First-principles data

bare Ir(111), In atom (bonded to 3 Cl, and to Ir of the surface) of intact adsorbed InCl3, coverage 0.98 per nm² by r2SCAN ΔSCF on r2SCAN+rVV10 geometries (remark: its lab check passed, but had no case like this; its calibration, in a metal, may not carry over; at best metastable, as a reacted form is lower) -> core-level In 3d5/2 binding energy (from the Fermi level, calibrated to one measured line) 444.08 eV
silanol-terminated SiO2 (α-cristobalite, (101) face) with 4.9 single ≡Si–OH sites per nm², In atom (in CH2In; bonded to C, and to 2 O of the surface) of the adsorbed product of the step O-InMe2* → O-In(CH2)* + CH4 (earlier: InMe3 binds at O-H and loses Me as CH4), coverage 0.61 × 10¹⁴ cm⁻² by PBEsol ΔSCF on r2SCAN+rVV10 geometries (remark: its lab check passed, but had no case like this; its calibration, in a metal, may not carry over; the product may have lower forms) -> core-level In 3d5/2 binding energy (from the vacuum level of the adsorbate-free surface, calibrated to one measured line) 450.89 eV